First-principles data

In2Ga3Al3N8 (Cm, #8) (+0.5% uniaxial strain along [001]) was studied in DFT-PBE, where its longest In–neighbour distance in the first coordination sphere equals 2.157 Å and its average transverse strain equals -0.131 %.
Within DFT-PBEsol, ordered In0.125Al0.875N (Cm, #8) (+1.6% uniaxial strain along [100]) is found to have a longest In–neighbour distance in the first coordination sphere of 2.146 Å and an average transverse strain of -0.365 %.
Within r2SCAN+D3(BJ), ordered In2S1.5Se1.5 (P2/m, #10) (+1.5% biaxial strain in the (001) plane) is found to have a longest In–neighbour distance in the first coordination sphere of 2.934 Å and a (001) out-of-plane strain of -1.166 %.
monoclinic In2Ge2O7 (-1.2% uniaxial strain along [001]) was studied in DFT-PBEsol, where its longest In–neighbour distance in the first coordination sphere equals 2.211 Å and its average transverse strain equals 0.418 %.